| crystal | space group | case | theory | remark | result |
|---|---|---|---|---|---|
| the reaction Mo(EtCp)2* → Mo(cyclo[C(CH2CH2)CHCHCHCH])(EtCp)* + H* on Mo(110) | - | - | harmonic transition-state theory on RPBE//rev-vdW-DF2 | - | log10 of the forward rate constant in s⁻¹ (200 °C) 4.3; log10 of the forward rate constant in s⁻¹ (300 °C) 5.8; log10 of the forward rate constant in s⁻¹ (400 °C) 6.8; log10 of the backward rate constant in s⁻¹ (300 °C, per site at unit coverages) 6.1 |
| sapphire (Al2O3) | - | substitutional P on the Al site (P_Al), N↑ − N↓ equivalent to 0 μB at q = -2 and 1 μB at q = -3 | HSE06 hybrid DFT | one charge is never the lowest (negative U) | mass-weighted displacement ΔQ between the charge states (-2/-3) 3.02 amu^½ Å; largest displacement of an atom between the charge states (-2/-3) 0.36 Å |
| bare W(100) surface | - | one impact of a neutral 15 eV He atom, normal incidence, impact parameters 1.41 and 1.74 Å to two top-layer W atoms, slab at 0 K, depth measured from the topmost host atom, positive inward | r²SCAN molecular dynamics | one trajectory, not a mean | gain in potential energy (at 84.8 fs) 1.24 eV |
| diamond cubic Si | - | Ge–vacancy pair (Ge_Si–V_Si), charge -1, spin 3/2, about C3v symmetry, nucleus: Si with 3 Si at 2.35 to 2.37 Å and 1 Ge at 2.44 Å, 4.37 Å from the atom with the most spin, mean of 3 alike | HSE06 hybrid DFT | the ground state is unsure; the isotropic part lacks core polarization | isotropic ²⁹Si hyperfine coupling a -12.7 MHz; axial ²⁹Si hyperfine coupling b (A∥ = a + 2b) -2.36 MHz |
| gaseous GeH(OH)2 | - | name: hydridodihydroxogermanium | B2GP-PLYP-D3(BJ)//ωB97X-D3(BJ) | not checked against measurements | vertical ionization energy 8.56 eV; adiabatic ionization energy 7.41 eV; vertical electron affinity 1.06 eV; adiabatic electron affinity 1.87 eV; anion vertical detachment energy 2.56 eV |
| decomposition step of surface-bound cyclic CH(SiH)CHCHCHCH to cyclic CH(Si)CHCHCHCH plus adsorbed H on Co/Si-terminated CoSi(100) | - | - | r²SCAN+rVV10//rev-vdW-DF2 | not checked against measurements; the slab's lower magnetic state isn't used | reaction energy (each species adsorbed separately) 0.36 eV |
| wurtzite GaN | P6₃mc, no. 186 | Tc on the Ga site, net spin 2 μB at charge +2 and 1 μB at charge +1 | r2SCAN meta-GGA | this method missed its lab check | transition level above valence band (+2/+1) 1.19 eV; transition level below conduction band (+2/+1) 1.18 eV |
| amorphous In-Ga-Zn-O (In:Ga:Zn = 1:1:2) | - | O atom (bonded to 2 Ga and 1 Zn; to 1 In and 2 Ga without the defect; 2.88 Å from the defect) at interstitial H (charge -1; as a hydroxyl; nearest metals In at 2.5 Å, In at 2.6 Å, Zn at 2.6 Å, Zn at 2.8 Å and In at 2.9 Å) | r2SCAN meta-GGA | such values missed their lab check; a learned potential made the glass; metals trap two of the electrons, and in HSE06 such forms are almost never as stable as charge +1; the sign means little, as η is near 1 | quadrupole coupling C_Q of ¹⁷O -4.55 MHz; field-gradient asymmetry η 0.95 |
| amorphous In-Zn mixed oxide with a molar In-to-Zn ratio of 1:1 | - | In atom (neighbours O at 2.13, 2.17, 2.18, 2.20, 2.21 and 2.58 Å; nearest metal Zn at 2.97 Å; 4.7 Å from the defect) at an O vacancy (charge +1; the missing O was bonded to 1 In and 2 Zn; nearest metals Zn at 1.7 Å, Zn at 1.9 Å, In at 2.1 Å, Zn at 3.4 Å and Zn at 3.5 Å) | LAK on r²SCAN geometries | not checked against measurements; a learned potential made the glass; the isotropic part lacks core polarization; this form is never the stable one in HSE06 | isotropic ¹¹⁵In hyperfine coupling 31.9 MHz; principal ¹¹⁵In hyperfine value (smallest in size) 30.9 MHz; principal ¹¹⁵In hyperfine value (middle in size) 31.6 MHz; principal ¹¹⁵In hyperfine value (largest in size) 33.2 MHz |
| ligand redistribution IrH(CO)4(g) + SiH2Cl2(g) → IrCl(CO)4(g) + SiH3Cl(g) | - | - | transition-state theory with Eckart tunneling on PW6B95-D3(BJ)//ωB97X-D3(BJ) | not checked against measurements; part of the path wasn't followed, so the barrier may be higher | log10 of the rate constant in cm³ molecule⁻¹ s⁻¹ (100 °C, high-pressure limit) -36.7; log10 of the rate constant in cm³ molecule⁻¹ s⁻¹ (200 °C, high-pressure limit) -31.9; log10 of the rate constant in cm³ molecule⁻¹ s⁻¹ (300 °C, high-pressure limit) -28.8; log10 of the rate constant in cm³ molecule⁻¹ s⁻¹ (400 °C, high-pressure limit) -26.6 |
| H interstitial in amorphous InGaZnO4 (cooling rate 270 K/ps) | - | N = 168 atoms, sample 4 | DD-PBE0 + transition-state theory with r²SCAN prefactors | a learned potential made the glass; the activation energy is too high, to judge by measurements; the highest saddle's energy is only estimated | log10 of the defect's diffusivity in cm²/s (at 100 °C, Fermi level at the conduction band minimum, with trapping at charge -1) -23.4; log10 of the defect's diffusivity in cm²/s (at 200 °C, Fermi level at the conduction band minimum, with trapping at charge -1) -18.6; log10 of the defect's diffusivity in cm²/s (at 300 °C, Fermi level at the conduction band minimum, with trapping at charge -1) -15.6; log10 of the defect's diffusivity in cm²/s (at 400 °C, Fermi level at the conduction band minimum, with trapping at charge -1) -13.4 |
| amorphous Si3N4 surface with 4.3 NH2 and 4.3 NH groups per nm² | - | C atom (in C3H9Si; bonded to 3 H and Si; one of 3 alike) of the adsorbed product of the step N-H* + SiMe3(NMe2) → N-SiMe3* + HNMe2, adsorbed at a surface density of 0.86 × 10¹⁴ per cm² | r²SCAN on r²SCAN+rVV10 geometries | one small patch, and a learned potential made the glass; the surface is metastable, as it has a lower form; the product may have lower forms | Bader charge of C (ground state) -0.71 e; Bader charge of C (with the core hole, counting its charge) -1.39 e; adsorbate's gain of Bader electrons with the core hole (which overstates the charge transfer) 0.10; range of the initial-state C 1s shifts over the like atoms (highest less lowest) 0.19 eV |
| H-covered diamond(001)-2×1 | - | reaction H(g) + H* → H2(g) (abstraction by a radical) at a surface C atom, lateral cell area of 1.01 nm² | RPBE//r²SCAN+rVV10 | r2SCAN+rVV10 missed its lab check on barriers | activation barrier (from the adsorbed state) 0.11 eV; transition-state energy (relative to the separated reactants) 0.20 eV; reverse barrier (from the adsorbed products) 0.33 eV; overall barrier (largest rise from any state to a later one, desorption included) 0.20 eV |
| unsupported (001) nanosheet comprising 6 cationic layers of orthorhombic Pca21-HfO2 | - | 1×2 slab, polar c axis, OH⁻ and H⁺ adsorbed on the positive and negative faces respectively (2 each), 2 Sm-for-Hf substitution and 1 O vacancy, counts per 52 Å² cell, dopants mid-slab | PBEsol on r²SCAN+rVV10 geometries | not checked against measurements; the doped film is only metastable; sensitive to the arrangement of H; its sign can depend on which middle layer the dopants took | change on doping in the vacuum-level step (polarization's positive face minus polarization's negative face) -1.38 eV |
| Si-O cleavage by aqueous HF/H3PO4 in a Si(OSiH3)F2-OSiH3 cluster representing SiO2 | - | 3 additional explicit water molecules, 1 M preassociated etchant, associative pathway | ωB97M-V/SMD//B3LYP-D4 | this method missed its lab check | electronic energy of the product complex relative to the separated reactants -42.1 kJ/mol |
| monoclinic HfO2 | P2_1/c | substitutional As on the O site (As_O), O site with CN = 3, As off-center, q = -1, defect conc. 1E20/cm3, excl. free-carrier scattering, direction-averaged | r²SCAN + T-matrix and Boltzmann transport | this method missed its lab check on dopants that give free carriers; the host's anharmonic force constants fit less well than usual | lattice thermal conductivity at 300 K (with only the defect's mass change) 12.5 W/(m K) |